- hexagonal BeO (0001)A/rhombohedral MnTiO3 (0001) junction, lattice match 2: r²SCAN+rVV10 ideal work of separation 2.87 J/m2, shortest interfacial contact distance 1.77 Å, dipole-induced potential shift at the interface 1.06 eV
- cubic BAs (111)B/tetragonal ZrSiO4 (100) junction: r²SCAN+rVV10 ideal work of separation 0.919 J/m2, shortest interfacial contact distance 1.35 Å, dipole-induced potential shift at the interface 1.20 eV
- hexagonal BN (0001)/cubic CaF2 (111) junction: r²SCAN+rVV10 ideal work of separation 0.281 J/m2, shortest interfacial contact distance 2.93 Å, dipole-induced potential shift at the interface -0.247 eV
- cubic NdMg2 (111)/cubic Be2C (111) junction: r²SCAN+rVV10 (remark: this method failed a lab check: work of separation) ideal work of separation 1.26 J/m2
- Fm-3m CaTe(100) on C2/m Al2O3(100): r²SCAN+rVV10 ideal work of separation 0.322 J/m2, shortest interfacial contact distance 2.84 Å, dipole-induced potential shift at the interface 0.297 eV
- Pm-3m HfRu(100) on Fm-3m LiH(100): r²SCAN+rVV10 (remark: this method failed a lab check: work of separation) ideal work of separation 2.06 J/m2
- cubic ZnTe (110)/cubic GaN (110) junction: r²SCAN+rVV10 ideal work of separation 1.08 J/m2, shortest interfacial contact distance 2.01 Å, dipole-induced potential shift at the interface 0.0670 eV
- cubic NaBr (100)/orthorhombic BaGeO3 (001) junction: r²SCAN+rVV10 ideal work of separation 0.374 J/m2, shortest interfacial contact distance 2.28 Å, dipole-induced potential shift at the interface 0.832 eV
- cubic ZrC (100)/cubic LuMg (100) junction: r²SCAN+rVV10 ideal work of separation 2.39 J/m2, shortest interfacial contact distance 2.34 Å, interfacial contact potential 0.690 eV
- film of Ti (0001) on Sr-terminated SrHfO3 (101): r²SCAN+rVV10 (remark: this method failed a lab check: a work of adhesion's change between two substrates) ideal work of separation 1.63 J/m2, work of adhesion (lesser of the work of separation and twice the metal surface energy) 1.63 J/m2, equilibrium wetting angle θeq 109 degrees
- film of Fe (110) on TaN-terminated ε-TaN-type TaN (0001): r²SCAN+rVV10 ideal work of separation 3.25 J/m2, work of adhesion (lesser of the work of separation and twice the metal surface energy) 3.25 J/m2, equilibrium wetting angle θeq 81.7 degrees, interfacial separation 1.82 Å
- hexagonal CdBr2 (0001) [4H polytype]/hexagonal TlInS2 (0001) junction: r²SCAN+rVV10 ideal work of separation 0.173 J/m2, shortest interfacial contact distance 3.79 Å, dipole-induced potential shift at the interface -0.176 eV
- cubic LiF (100)/cubic TlCl (100) junction: r²SCAN+rVV10 ideal work of separation 0.166 J/m2, shortest interfacial contact distance 3.01 Å, dipole-induced potential shift at the interface -0.160 eV
- Pnma SrSnO3(001) on R3c BiFeO3(11-20): r²SCAN+rVV10 ideal work of separation 2.91 J/m2, shortest interfacial contact distance 1.90 Å, dipole-induced potential shift at the interface -0.555 eV
- cubic CaS (100)/tetragonal Ca4P2O (001) junction: r²SCAN+rVV10 ideal work of separation 0.521 J/m2, shortest interfacial contact distance 2.92 Å, dipole-induced potential shift at the interface 0.00253 eV
- cubic NaCl (100)/cubic BaF2 (111) junction: r²SCAN+rVV10 ideal work of separation 0.429 J/m2, shortest interfacial contact distance 2.26 Å, dipole-induced potential shift at the interface 0.465 eV
- cubic NaCl (100)/tetragonal AgLaOS (102) junction: r²SCAN+rVV10 ideal work of separation 0.670 J/m2, shortest interfacial contact distance 2.27 Å, dipole-induced potential shift at the interface -0.590 eV
- cubic BaTe (100)/tetragonal BaS3 (001) junction: r²SCAN+rVV10 ideal work of separation 0.348 J/m2, shortest interfacial contact distance 3.18 Å, dipole-induced potential shift at the interface -0.0616 eV
- cubic Ag (100)/hexagonal NbN (10-12) junction, lattice match 3: r²SCAN+rVV10 ideal work of separation 2.86 J/m2, shortest interfacial contact distance 2.91 Å, interfacial contact potential 0.203 eV
- P42/mnm MgF2(110) on P42/nmc HfO2(100): r²SCAN+rVV10 ideal work of separation 0.882 J/m2, shortest interfacial contact distance 2.06 Å, dipole-induced potential shift at the interface 1.52 eV
- Fm-3m Pt(100) on P42/nmc HgI2(001): r²SCAN+rVV10 (remark: this method failed a lab check: work of separation) ideal work of separation 1.28 J/m2
- cubic GaP (100)/monoclinic ZnAs2 (100) junction: r²SCAN+rVV10 ideal work of separation 1.25 J/m2, shortest interfacial contact distance 2.30 Å, dipole-induced potential shift at the interface 1.24 eV
- P63/mmc Ti3Al(10-10) on P42/mnm MnF2(101): r²SCAN+rVV10 (remark: this method failed a lab check: work of separation) ideal work of separation 2.17 J/m2
- cubic CdF2 (110)/cubic BeTe (110) junction: r²SCAN+rVV10 ideal work of separation 1.69 J/m2, shortest interfacial contact distance 1.51 Å, dipole-induced potential shift at the interface -0.919 eV
- cubic Ag (100)/cubic TiC (100) junction: r²SCAN+rVV10 ideal work of separation 1.61 J/m2, shortest interfacial contact distance 2.35 Å, interfacial contact potential -0.307 eV
- trigonal La2O3 (01-11)/SnSe (100) [Pnma] junction: r²SCAN+rVV10 ideal work of separation 0.575 J/m2, shortest interfacial contact distance 2.15 Å, dipole-induced potential shift at the interface -0.996 eV
- hexagonal BeO (10-10)/hexagonal BaAl2O4 (0001) junction: r²SCAN+rVV10 ideal work of separation 2.45 J/m2, shortest interfacial contact distance 1.63 Å, dipole-induced potential shift at the interface 1.32 eV
- F-43m CuCl(110) on Cc Ga2Se3(010): r²SCAN+rVV10 ideal work of separation 0.828 J/m2, shortest interfacial contact distance 2.22 Å, dipole-induced potential shift at the interface 0.544 eV
- hexagonal WC (10-10)/orthorhombic PtGe (001) junction, lattice match 2: r²SCAN+rVV10 ideal work of separation 2.69 J/m2, shortest interfacial contact distance 1.92 Å, interfacial contact potential 0.777 eV
- cubic InP (100)/cubic Mg3NF3 (100) junction: r²SCAN+rVV10 ideal work of separation 0.937 J/m2, shortest interfacial contact distance 2.26 Å, dipole-induced potential shift at the interface 1.08 eV
- cubic Co2FeAl (100)/orthorhombic CaCl2 (010) junction: r²SCAN+rVV10 (remark: this method failed a lab check: work of separation) ideal work of separation 0.860 J/m2
- cubic NaBr (110)/orthorhombic Zn2SnO4 (010) [spinel (110)] junction: r²SCAN+rVV10 ideal work of separation 0.855 J/m2, shortest interfacial contact distance 2.21 Å, dipole-induced potential shift at the interface -0.366 eV